compound  symmetry  method  average electron effective mass [m0]
LuTaO4  P21  DFT (r2SCAN)  1.50
K2CuAuCl6  P21/c  DFT (r2SCAN)  0.69